{"compound": "RbFePaO5", "space_group": "C2/c", "method": "r²SCAN+U", "average volume per atom [Å³ per atom]": 17.2}
{"compound": "CdPtPd2", "space_group": "Cmmm, No. 65", "method": "DFT (r2SCAN)", "reflectance at 450 nm [%]": 58, "reflectance at 550 nm [%]": 64, "reflectance at 633 nm [%]": 67, "reflectance at 650 nm [%]": 68}
{"compound": "ZnAg6La2", "space_group": "P-3m1, No. 164", "method": "DFT (r2SCAN)", "maximum ρλ over the transport axes [×10⁻¹⁶ Ω m²]": 15.3}
{"compound": "InZn6Y2", "space_group": "P-3m1, No. 164", "method": "DFT (r2SCAN)", "formation enthalpy [eV/atom]": -0.35}
{"compound": "Y2P4O13", "space_group": "C2221, No. 20", "method": "DFT (r2SCAN)", "shear modulus [GPa]": 36.3, "elastic modulus [GPa]": 94.0, "ν": 0.29, "density [g/cm^3]": 3.23, "bulk modulus (K) [GPa]": 75.2, "universal anisotropy factor AU": 1.2}
{"compound": "Y3Sc7Rh4", "space_group": "C2/m", "method": "DFT (r2SCAN)", "formation enthalpy [eV/atom]": -0.55}
{"compound": "Zr4C2BiSb", "space_group": "P-6m2", "method": "DFT (r2SCAN)", "real part of the dielectric function at 633 nm": -2.3, "absorptive part ε2 of the complex permittivity for 633 nm light": 15}
{"compound": "Ag6PbF12", "space_group": "R-3", "method": "DFT (r2SCAN)", "magnetic moment per atom [μ_B/atom]": 0.11}
{"compound": "InZn2Mg6", "space_group": "Immm, No. 71", "method": "DFT (r2SCAN)", "formation enthalpy [eV/atom]": -0.07}
{"compound": "Ti2W5", "space_group": "R-3m", "method": "DFT (r2SCAN)", "compression modulus [GPa]": 248}
{"compound": "RhNiTi2Sb2", "space_group": "R3m, No. 160", "method": "DFT (r2SCAN)", "logarithmic derivative of the magnetic moment with respect to volume": 4.33, "bulk modulus (K) [GPa]": 141}
{"compound": "InPdNb2", "space_group": "Pmma, No. 51", "method": "DFT (r2SCAN)", "average volume per atom [Å³ per atom]": 17.8}
{"compound": "IrTiSr", "space_group": "P4/nmm, No. 129", "method": "DFT (r2SCAN)", "DOS at the Fermi level [per eV per atom]": 1.10}
{"compound": "AuRbF6", "space_group": "R-3, No. 148", "method": "r²SCAN shifted to the HSE06 gap", "static index of refraction (electronic only)": 1.68, "optical permittivity ε_opt": 2.83, "real refractive index (589 nm)": 1.71, "static electronic birefringence": 0.027, "birefringence at a wavelength of 589 nm": 0.029, "Abbe number Vd": 29}
{"compound": "Fe2La2Si2B", "space_group": "C2/m, No. 12", "method": "DFT (r2SCAN)", "compression modulus [GPa]": 74}
{"compound": "ZrCr2O8", "space_group": "Pmn21, No. 31", "method": "hybrid DFT (HSE06)", "calculated minimum direct band gap [eV]": 3.70, "calculated fundamental gap including spin–orbit effects [eV]": 3.59}
{"compound": "CoMg2Y2", "space_group": "C2/c, No. 15", "method": "DFT (r2SCAN)", "formation enthalpy [eV/atom]": -0.01}
{"compound": "InMnCsF6", "space_group": "Imma, No. 74", "method": "r²SCAN+U", "Mn–F nearest-neighbor distance [Å]": 2.05, "In–F nearest-neighbor distance [Å]": 2.06, "Cs–F nearest-neighbor distance [Å]": 3.05}
{"compound": "Bi7Sb", "space_group": "Cm, No. 8", "method": "r²SCAN+rVV10", "density of states at the Fermi energy including spin-orbit interaction [per eV per atom]": 0.03}
{"compound": "BiY8As3Te4", "space_group": "R-3m, No. 166", "method": "r²SCAN+rVV10", "orbital-resolved DOS at EF for Te 5p (eV⁻¹ per Te atom)": 0.081}
{"compound": "Zn3PtY2", "space_group": "Pmm2, No. 25", "method": "DFT (r2SCAN)", "shear modulus [GPa]": 35.4, "elastic modulus [GPa]": 93.1, "ν": 0.32, "density [g/cm^3]": 7.88, "bulk modulus (K) [GPa]": 81.3, "universal anisotropy factor AU": 0.23}
{"compound": "ReSbO2F8", "space_group": "P21/c, No. 14", "method": "r²SCAN+rVV10", "number of 5d electrons per rhenium atom in filled states": 3.7, "barycentre of the filled part of the Re 5d band referenced to the valence band edge Ev [eV]": -4.42, "number of 5s electrons per antimony atom in filled states": 0.6, "barycentre of the filled part of the Sb 5s band referenced to the valence band edge Ev [eV]": -7.42, "number of 5p electrons per antimony atom in filled states": 0.8, "barycentre of the filled part of the Sb 5p band referenced to the valence band edge Ev [eV]": -4.03}
{"compound": "Zn9Hf2Y", "space_group": "R-3m, No. 166", "method": "DFT (r2SCAN)", "plasma frequency [eV]": 4.20, "rms Fermi velocity ⟨v_F²⟩^(1/2) [×10⁵ m/s]": 4.91, "product of electrical resistivity ρ and carrier mean free path λ [×10⁻¹⁶ Ω m²]": 14.9, "ωp,min [eV]": 4.19, "plasma frequency along the direction where it is highest [eV]": 4.22, "figure of merit ρλ along the optimal transport axis [×10⁻¹⁶ Ω m²]": 14.9}
{"compound": "Ba3AlN3", "space_group": "P63/m", "method": "r²SCAN shifted to the HSE06 gap", "calculated offset of the absorption onset above the band gap [eV]": 0.49, "photon energy at which the direct absorption coefficient reaches 10 μm⁻¹ [eV]": 2.09, "absorption coefficient at 589 nm from direct transitions [per μm]": 10, "ideal solar cell efficiency η (thickness L = 0.5 μm, direct absorption) [%]": 19.3}
{"compound": "Ba5O14P3", "space_group": "P63/m, No. 176", "method": "DFT (r2SCAN)", "average volume of barium atoms by Bader partitioning [Å³]": 23.8, "average volume of phosphorus atoms by Bader partitioning [Å³]": 2.8, "average volume of oxygen atoms by Bader partitioning [Å³]": 15.8}
{"compound": "Ga3KCl8", "space_group": "C2/m, No. 12", "method": "r²SCAN+rVV10", "calculated minimum direct band gap [eV]": 4.38}
{"compound": "Au2CuF8", "space_group": "P-1, No. 2", "method": "hybrid DFT (HSE06)", "largest sphere-integrated Cu moment magnitude [μ_B]": 0.82}
{"compound": "K3H5P4O14", "space_group": "C2/c, No. 15", "method": "DFT (r2SCAN)", "band gap pressure coefficient [meV/GPa]": 137, "calculated ∂Eg/∂(ln V) [eV]": -3.21, "calculated dE_g^dir/d ln V [eV]": -3.46, "bulk modulus (K) [GPa]": 23.5}
{"compound": "ordered Zr0.75Ti0.25Sb", "space_group": "R3, No. 146", "method": "DFT (r2SCAN)", "mean net atomic charge of Zr from Bader analysis [e]": 1.25, "mean net atomic charge of Ti from Bader analysis [e]": 1.12, "mean net atomic charge of Sb from Bader analysis [e]": -1.22}
{"compound": "Ca8Sb4H2O", "space_group": "I4/mmm, No. 139", "method": "DFT (r2SCAN)", "calculated minimum direct band gap [eV]": 1.25, "calculated fundamental gap including spin–orbit effects [eV]": 1.03}
{"compound": "Au2Hf", "space_group": "I4/mmm, No. 139", "method": "DFT (r2SCAN)", "formation enthalpy [eV/atom]": -0.60}
{"compound": "In3PdBa", "space_group": "I4mm, No. 107", "method": "DFT (r2SCAN)", "interband part of Im ε(ω) at a photon energy of 3 eV": 9.5, "interband part of Im ε(ω) at a photon energy of 5 eV": 5.2}